Formula; Symmetry; System; Theory; E_vac − EF [eV]
ZrPd2; #139; (112) face; r2SCAN; 3.89
NaFe4Pt2; #136; (310) face; r2SCAN; 3.81
TlRh2O4; #227; (100) face; r2SCAN; 4.16
BaRh2Bi2; #11; (10-1) face; r2SCAN+rVV10; 2.96